Calculated properties

| crystal | case | method | remark | minimum bond length from adsorbed-species oxygen to surface rhodium [Å] | O-H bond length of the adsorbed species [Å] |
|---|---|---|---|---|---|
| OH adsorbed on Rh(111) precovered with 9.9 O per nm² | 1.01 nm² cell | rev-vdW-DF2 | the layer rearranges into a higher form than its reference, and a lower one may exist; the search may have missed a lower arrangement of the layer | 2.09 | 0.98 |